Within DFT-r2SCAN, ZnO in P63mc (wurtzite structure, in biaxial tension in (10-10), equal strains in the plane, free along its normal) is found to have a bond distance r_Zn–O (bond with the largest elongation, ε_biaxial = 0%) of 1.982 Å, a bond distance r_Zn–O (bond with the largest elongation, ε_biaxial = 0.8%) of 1.986 Å, a bond distance r_Zn–O (bond with the largest elongation, ε_biaxial = 2%) of 1.994 Å, a bond distance r_Zn–O (bond with the largest elongation, ε_biaxial = 4%) of 2.012 Å, a bond distance r_Zn–O (bond with the largest elongation, ε_biaxial = 6%) of 2.034 Å and a bond distance r_Zn–O (bond with the largest elongation, ε_biaxial = 8%) of 2.061 Å.